Calculated properties

crystal; space group; system; method; ground-state q_Bader(Mg) [e]; Mg Bader charge variation ΔQ with respect to the perfect lattice [e]
MgO; Fm-3m; Ag on Mg's site, charge -1, atom: Mg with 6 O at 1.95 to 2.12 Å, 4.3 Å from the defect; r²SCAN; 1.66; -0.01